DFT results

Crystal & Space group & Case & Method & Result & observed \\
\hline
KAuCl3 & C2/m & - & HSEsol & mean atomic volume 28.3 Å³/atom & - \\
LiV2H4 & C2/m & no spin & r2SCAN & theoretical band gap 0.00 eV & - \\
δ-Mn2GeO4 & - & - & PBEsol+DMFT at 600 K & minimum of the magnetic-ion character at the VBM and at the CBM (DMFT, 0 if gapless or if the gap is set by a wide band) 0.0 % & - \\
TlGaSe2 & I4/mcm & - & PBE & density 6.49 g/cm3; energy relative to competing phases 18 meV/atom; energy of cohesion 3.04 eV/atom & density 6.72 g/cm³ (TlSe type, high-pressure form II, directly measured density) \\
cubic Sr2Si & Fm-3m & - & HSE06 & theoretical band gap 0.75 eV & - \\
As2O2Cl6 & C2/m & - & r²SCAN+rVV10 & density 2.66 g/cm3; energy relative to competing phases 20 meV/atom; energy of cohesion 2.79 eV/atom & - \\
RaBaOSe & P4/nmm & - & r2SCAN & magnetization M 0.00 Bohr magnetons per atom & - \\
Li3MgNi4O8 & P2/m & - & r2SCAN & density 4.94 g/cm3; energy relative to competing phases 22 meV/atom; energy of cohesion 4.65 eV/atom; D(EF) 0.09 per eV per atom & - \\
Sr3Sc2O5Cl2 & I4mm & - & HSE06 & magnetization M 0.00 Bohr magnetons per atom & - \\
HgSc(CO3)2 & R-3 & - & r2SCAN & maximum on-site magnetic moment 0.32 μ_B; Js 0.00 T; energy gain of the FM state over the most stable alternative spin configuration -31 meV per magnetic atom & - \\
K2TcF6 & P-3m1 & - & r2SCAN & theoretical lowest direct bandgap 2.86 eV & - \\
K3TaS4 & Pnma & - & r2SCAN & clamped-ion permittivity ε∞ computed with the r2SCAN functional 3.55 & - \\